{"formula": "an extra Zn atom in organosilicate glass (SiCOH) with CH2 as a quarter of its bridges", "case": "mean over cells' lowest sites", "xc": "r2SCAN+rVV10 on r2SCAN geometries", "remark": "not checked against measurements; the glass is a bond-switching model", "transition level (2+/0) above Ev [eV]": 1.37}
{"formula": "β-Si3N4(0001) with 6.0 NH2 and 6.0 NH per nm²", "case": "band of the symmetric N-H stretch of NH2 bonded to Si (2 modes per cell) at the reacting site after the step N-MoF5* + NH3 → N-MoF4(NH2)* + HF (earlier: MoF6 binds at N-H and loses F as HF; one surface proton had also moved), 1.5 nm² cell", "xc": "r2SCAN+rVV10", "remark": "the product may have lower forms", "d_avg of the bonds involved in the stretching mode [Å]": 1.011, "k∥ (Cartesian, interatomic, along the bond) [eV/Å²]": 41.9}